Calculated properties

hybrid DFT (HSE06) gives non-crystalline Si₀.₈₇Sr₀.₁₃OxNy (N/(N+O) = 0.22) (remark: a learned potential made the glass) a computed band gap (tail states included) of 4.471 eV.

DFT (r2SCAN) gives non-crystalline La₀.₅₁Si₀.₄₁Ti₀.₀₈OxNy (N/(N+O) = 0.27) (remark: a learned potential made the glass) a computed band gap (tail states included) of 2.926 eV.

hybrid DFT (HSE06) gives non-crystalline Si₀.₇₇Y₀.₂₃O₁.₈₈₅ (remark: a learned potential made the glass) a computed band gap (tail states included) of 5.983 eV.

hybrid DFT (HSE06) predicts that amorphous Si68Y25Al7 oxide (remark: a learned potential made the glass) has a computed band gap (tail states included) of 5.853 eV.

hybrid DFT (HSE06) predicts that amorphous Si84Y16 oxide (remark: a learned potential made the glass) has a computed band gap (tail states included) of 6.038 eV.

hybrid DFT (HSE06) gives non-crystalline Ca₀.₁Mg₀.₁Si₀.₂O₀.₆ (remark: a learned potential made the glass) a computed band gap with tail states included of 5.73 eV.

hybrid DFT (HSE06) gives non-crystalline Y₂O₃/Ta₂O₅-doped SiO₂ (12.1 mol% Y₂O₃ and 2.9 mol% Ta₂O₅) (remark: a learned potential made the glass) a computed band gap (tail states included) of 5.367 eV.

DFT (r2SCAN) gives non-crystalline Al₂O₃-SiO₂-TiO₂ (43.9 mol% Al₂O₃ and 10.1 mol% TiO₂, balance SiO₂) (remark: a learned potential made the glass) a computed band gap (tail states included) of 3.397 eV.

DFT (r2SCAN) predicts that non-crystalline Si₀.₉₅Sr₀.₀₅OxNy (N/(N+O) = 0.13) (remark: a learned potential made the glass) has a computed band gap (tail states included) of 3.761 eV.

hybrid DFT (HSE06) gives non-crystalline SiO₂-Ta₂O₅ (27.4 mol% Ta₂O₅, balance SiO₂) (remark: a learned potential made the glass) a computed band gap (tail states included) of 5.119 eV.

hybrid DFT (HSE06) gives non-crystalline La₀.₄₈Si₀.₄Y₀.₁₂OxNy (N/(N+O) = 0.28) (remark: a learned potential made the glass) a computed band gap (tail states included) of 4.027 eV.

hybrid DFT (HSE06) predicts that amorphous Sr50Si38Ta12 oxide (remark: a learned potential made the glass) has a computed band gap (tail states included) of 5.340 eV.

hybrid DFT (HSE06) gives amorphous Si62Sc22Al11Ta5 oxide (remark: a learned potential made the glass) a computed band gap (tail states included) of 5.660 eV.

DFT (r2SCAN) gives non-crystalline La₂O₃/Ta₂O₅-doped SiO₂ (18.5 mol% La₂O₃ and 4.9 mol% Ta₂O₅) (remark: a learned potential made the glass) a computed band gap (tail states included) of 4.358 eV.

hybrid DFT (HSE06) predicts that amorphous Si39Al32Sc21La8 oxynitride with 11% N (remark: a learned potential made the glass) has a computed band gap (tail states included) of 4.747 eV.

hybrid DFT (HSE06) predicts that non-crystalline Si₀.₅₈Al₀.₄₂OxNy (N/(N+O) = 0.33) (remark: a learned potential made the glass) has a computed band gap (tail states included) of 4.661 eV.

hybrid DFT (HSE06) predicts that amorphous Al40Y37Si23 oxide (remark: a learned potential made the glass) has a computed band gap (tail states included) of 5.593 eV.

DFT (r2SCAN) predicts that non-crystalline Si₀.₅₅Ta₀.₄₅OxNy (N/(N+O) = 0.08) (remark: a learned potential made the glass) has a computed band gap (tail states included) of 3.159 eV.

hybrid DFT (HSE06) gives a-Si$_{29.6}$La$_{4.4}$O$_{65.9}$ (remark: a learned potential made the glass) a computed band gap (tail states included) of 6.113 eV.

hybrid DFT (HSE06) predicts that non-crystalline Si₀.₈₁Sr₀.₁₃Ta₀.₀₆O₁.₉ (remark: a learned potential made the glass) has a computed band gap (tail states included) of 5.346 eV.

hybrid DFT (HSE06) predicts that non-crystalline Si₀.₆₈Sc₀.₂₆Ta₀.₀₆OxNy (N/(N+O) = 0.27) (remark: a learned potential made the glass) has a computed band gap (tail states included) of 4.234 eV.

hybrid DFT (HSE06) predicts that non-crystalline Si₀.₄La₀.₃₇Al₀.₂₃OxNy (N/(N+O) = 0.2) (remark: a learned potential made the glass) has a computed band gap (tail states included) of 4.330 eV.

hybrid DFT (HSE06) gives non-crystalline Si₀.₈₆Mg₀.₁₄OxNy (N/(N+O) = 0.06) (remark: a learned potential made the glass) a computed band gap (tail states included) of 5.362 eV.

DFT (r2SCAN) predicts that non-crystalline Si₀.₇₃Al₀.₁₇Ti₀.₁OxNy (N/(N+O) = 0.33) (remark: a learned potential made the glass) has a computed band gap (tail states included) of 2.170 eV.